DFT results

| Compound | Symmetry | System | Theory | Remark | Result |
|---|---|---|---|---|---|
| Sn7Ge4Si | P3m1 | neutral Ge vacancy (site 2 of 4), 36-atom cell | hybrid DFT (HSE06) | - | electronic DOS in a window of about ±0.4 eV centered on the Fermi energy 0.184 states/eV per atom |
| PdTi$_5$ | P4/mmm | - | HISS | - | electronic DOS in a window of about ±0.4 eV centered on the Fermi energy 0.733 states/eV per atom |
| MoVPtSe$_6$ | - | neutral antisite Mo on the Se sublattice (next to 2 Mo and 1 Pt) in a sheet, 27-atom cell | hybrid DFT (HSE06) | - | electronic DOS in a window of about ±0.4 eV centered on the Fermi energy 0.208 states/eV per atom |
| BiAu$_7$ | Fm$\bar{3}$m | - | OFR2 | - | electronic DOS in a window of about ±0.4 eV centered on the Fermi energy 0.333 states/eV per atom |
| Ru$_2$LaMgGe$_2$ | P4mm | neutral antisite Ge on the Ru sublattice, 24-atom cell | DFT (r2SCAN) | - | electronic DOS in a window of about ±0.4 eV centered on the Fermi energy 0.445 states/eV per atom |
| Ti$_3$Se$_5$ | P$\bar{1}$ | neutral Se vacancy (site 4 of 5), 32-atom cell | HISS | - | electronic DOS in a window of about ±0.4 eV centered on the Fermi energy 0.373 states/eV per atom |
| MnNb | Pm$\bar{3}$m | - | DFT (LDA) | - | electronic DOS in a window of about ±0.4 eV centered on the Fermi energy 0.546 states/eV per atom |
| La3Rh9P2 | P-3m1 | neutral Rh-on-P antisite, 28-atom cell | r2SCAN+SOC | - | electronic DOS in a window of about ±0.4 eV centered on the Fermi energy 0.815 states/eV per atom |
| L12 Cu$_3$Au | Pm$\bar{3}$m | In on the Au site, 1 in 8 | WC | - | electronic DOS in a window of about ±0.4 eV centered on the Fermi energy 0.312 states/eV per atom |
| Cr$_2$NiAg$_2$Se$_6$ | C2/m | neutral antisite Ag on the Cr sublattice, 33-atom cell | DFT (PBEsol) | - | electronic DOS in a window of about ±0.4 eV centered on the Fermi energy 0.456 states/eV per atom; spin polarisation near the Fermi level 8.65 %; net magnetic moment of the simulation cell (spin only) 2.411 μ_B; largest atomic spin magnetic moment 2.706 μ_B |
| VTi$_3$GeSi$_7$ | P2 | - | r2SCAN+SOC | - | electronic DOS in a window of about ±0.4 eV centered on the Fermi energy 0.320 states/eV per atom |
| Mg3Y3CuZnGa | P3 | neutral C interstitial, 27-atom cell | r2SCAN+D3(BJ) | - | electronic DOS in a window of about ±0.4 eV centered on the Fermi energy 0.657 states/eV per atom |
| Al$_2$NiIr$_2$MnTi$_2$ | P$\bar{4}$m2 | Fe on the Ni site, 1 in 4 | TM | - | electronic DOS in a window of about ±0.4 eV centered on the Fermi energy 0.465 states/eV per atom |
| MoWGeSi$_3$ | Cmcm | - | HISS | - | electronic DOS in a window of about ±0.4 eV centered on the Fermi energy 0.059 states/eV per atom |
| Pt$_3$Co | I4/mmm | Fe on the Co site, 1 in 8 | HISS | - | electronic DOS in a window of about ±0.4 eV centered on the Fermi energy 0.487 states/eV per atom; spin polarisation near the Fermi level -41.32 %; net magnetic moment of the simulation cell (spin only) 31.64 μ_B; largest atomic spin magnetic moment 3.651 μ_B |
| Al$_3$CuNi | P3m1 | Fe on the Ni site, 16.7% Fe | DFT (LDA) | - | electronic DOS in a window of about ±0.4 eV centered on the Fermi energy 0.230 states/eV per atom |
| Pd$_2$SrGeP | I4mm | - | SG4 | - | electronic DOS in a window of about ±0.4 eV centered on the Fermi energy 0.494 states/eV per atom |
| Ir$_5$Ca$_2$B$_4$ | Fmmm | - | HISS | - | electronic DOS in a window of about ±0.4 eV centered on the Fermi energy 0.226 states/eV per atom |
| Hf3Ta2NbC6 | Pmm2 | N substituting for C (site 2 of 6), 16.7% N | DFT (PBEsol) | - | electronic DOS in a window of about ±0.4 eV centered on the Fermi energy 0.287 states/eV per atom |
| SnZn$_2$AuSr | I4mm | - | TASK | - | electronic DOS in a window of about ±0.4 eV centered on the Fermi energy 0.306 states/eV per atom |
| W$_3$Hf$_3$C$_4$Si$_2$ | P3m1 | - | AM05 | - | electronic DOS in a window of about ±0.4 eV centered on the Fermi energy 0.423 states/eV per atom |
| Ni | Fm-3m | Sn substituting for Ni, 1 in 27 | DFT (PBEsol) | - | electronic DOS in a window of about ±0.4 eV centered on the Fermi energy 1.501 states/eV per atom; spin polarisation near the Fermi level -58.32 %; largest atomic spin magnetic moment 0.640 μ_B |
| InIr$_2$Nb$_2$ | P4/mbm | Sn on the In site, 1 in 6 | DFT (r2SCAN) | - | electronic DOS in a window of about ±0.4 eV centered on the Fermi energy 0.488 states/eV per atom |
| AlMnAg$_2$S$_4$ | I$\bar{4}$ | - | r2SCAN+rVV10 | doubtful: the average over energy may be far from the value at the Fermi level itself, and can even change the other way | electronic DOS in a window of about ±0.4 eV centered on the Fermi energy 0.324 states/eV per atom |